Computed values

gas-phase fragmentation of HfOI2⁺ to O⁺ and neutral HfI2 by ωB97M-V//ωB97X-D3(BJ) (remark: not checked against measurements; spin-contaminated) → dissociation energy at 0 K 11.69 eV
hydroxylated α-cristobalite SiO2(101) (single silanols, 4.9 OH/nm²), band of the symmetric Si-Cl stretch of Cl bonded to Si (mixed with the skeletal bend at Si bonded to C, two Cl and O; one mode per cell) at the reacting site after the step O-H* + Si(nPr)Cl3 → O-Si(nPr)Cl2* + HCl, supercell cross-section 1.6 nm² by GGA-PBEsol (remark: such values missed their lab check in r2SCAN+rVV10; the product may have lower forms) → harmonic wavenumber 488 cm-1
first transition state in the aqueous cleavage of the Si-C bond of Si(OSiH3)3-CH3 (a cluster model of a low-k organosilicate) by OH⁻ with N(CH3)4⁺, 3 further explicit waters, etchant at 1 mol/L, its parts already together, associative path; at this point: Si-O forms by ωB97M-V/SMD//B3LYP-D4 → Si-C Wiberg bond order (bond to the leaving group) 0.81, intrinsic atomic orbital charge on the central Si 1.78 e, intrinsic atomic orbital charge on the leaving C -0.90 e, Si-O Wiberg bond order (forming bond) 0.17
indium zinc oxide (amorphous, 1 In per 3 Zn), O atom (neighbours In at 2.05 Å (which has 4 O), Zn at 2.12 Å (4 O), Zn at 2.14 Å (5 O), Zn at 2.19 Å (5 O); 2.74 Å from the defect) at an O vacancy (charge 0; the missing O was bonded to 1 In and 3 Zn; nearest metals In at 1.7 Å, Zn at 1.8 Å, Zn at 1.9 Å, Zn at 2.3 Å and Zn at 3.4 Å) by r2SCAN meta-GGA (remark: such values missed their lab check; a learned potential made the glass; the sign means little, as η is near 1) → quadrupole coupling C_Q of ¹⁷O -3.13 MHz, field-gradient asymmetry η 0.96
hexafluorobutadiene adsorbed on Ru(0001), with a quarter layer of O in hcp hollows (2×2), coverage 0.99 per nm², intact by rev-vdW-DF2 (remark: not checked against measurements; at best metastable, as a reacted form is lower in r2SCAN+rVV10; a bond of the surface opens) → adsorption energy (negative if bound) -1.81 eV
monoclinic zirconia, Bi at the Zr position, charge +1, atom: Bi with 7 O at 2.08 to 2.33 Å, part of the defect by PBEsol ΔSCF on r2SCAN geometries (remark: such values missed their lab check, which had only other elements; the frozen core may make Bi's shifts too large; less sure, as charge may have moved towards the hole) → core-level Bi 4f binding-energy shift (relative to Bi on Zr's site at charge -1) 1.23 eV
an O vacancy near the interface of amorphous HfO2 on monolayer MoS2, 5.2 Å into the amorphous HfO2 from interface 1, at a site bonded to 4 Hf by r2SCAN+rVV10 (remark: one site in one model; a nearby site is lower; a lower state of another sort isn't counted; not converged with the cell's size; a lower structure may be missing; the same calculation in HSE06 missed its lab check) → effective correlation energy U (charge +1) -0.52 eV
the gas-phase ligand exchange TiBr4 + SiCl4 → TiBr3Cl + SiBrCl3 by transition-state theory with Eckart tunneling on PW6B95-D3(BJ)//ωB97X-D3(BJ) (remark: not checked against measurements) → log10 of the rate constant in cm³ molecule⁻¹ s⁻¹ (100 °C, high-pressure limit) -31.0, log10 of the rate constant in cm³ molecule⁻¹ s⁻¹ (200 °C, high-pressure limit) -27.5, log10 of the rate constant in cm³ molecule⁻¹ s⁻¹ (300 °C, high-pressure limit) -25.2, log10 of the rate constant in cm³ molecule⁻¹ s⁻¹ (400 °C, high-pressure limit) -23.6
gas-phase dissociative ionization e⁻ + MoCpBr → MoBr⁺ + Cp + 2 e⁻ by ωB97M-V//ωB97X-D3(BJ) (remark: not checked against measurements; unsure, as CCSD(T) disagrees) → thermochemical threshold energy at 0 K 11.73 eV
rutile GeO2 [P42/mnm], Ti on Ge's site, in its lowest form at each charge by HSE06 hybrid DFT (remark: not checked against measurements) → lowest principal value of the elastic dipole (positive if it expands the crystal) (charge 0) 4.0 eV, middle principal value of the elastic dipole (positive if it expands the crystal) (charge 0) 5.4 eV, highest principal value of the elastic dipole (positive if it expands the crystal) (charge 0) 6.7 eV
gaseous SiMe(OEt)2, name: diethoxo(methyl)silicon by ωB97M-V//ωB97X-D3(BJ) → Si 3p share of the orbital emptied by vertical ionization 42 %, Si 3s share of the orbital emptied by vertical ionization 20 %, O 2p share of the orbital emptied by vertical ionization 19 %, C 2p share of the orbital emptied by vertical ionization 6 %, H 1s share of the orbital emptied by vertical ionization 5 %, share of the orbital emptied by vertical ionization that lies outside the free atoms' occupied shells 6 %
a-InGaZnO4 (low density, 4.75 g/cc), Zn atom (bonded to 4 O; 2.75 Å from the defect) at interstitial H (charge -1; as H on metal; nearest metals Ga at 1.6 Å, In at 2.6 Å, Zn at 2.7 Å, In at 3.4 Å and Ga at 3.6 Å) by r2SCAN meta-GGA (remark: not checked against measurements; a learned potential made the glass; usually not the lowest form at this charge; without the cell's charged background, about 0.2 eV higher per unit of positive charge; with the core hole its sign may differ) → initial-state Zn 1s binding-energy shift (relative to its element's mean in the defect-free film) -0.43 eV, initial-state Zn 1s binding-energy shift (relative to the same atom without the defect) 0.00 eV